Simulation summary

According to r²SCAN, alpha-LiAlO<sub>2</sub> has an rms vibrational amplitude of lithium in the c direction at 298 K of 0.095 angstrom, a 298 K rms displacement ⟨u_⊥c²⟩^(1/2) of lithium atoms of 0.110 angstrom, an rms vibrational amplitude of aluminum in the c direction at 298 K of 0.063 angstrom, a 298 K rms displacement ⟨u_⊥c²⟩^(1/2) of aluminum atoms of 0.052 angstrom, an rms vibrational amplitude of oxygen in the c direction at 298 K of 0.064 angstrom and a 298 K rms displacement ⟨u_⊥c²⟩^(1/2) of oxygen atoms of 0.059 angstrom.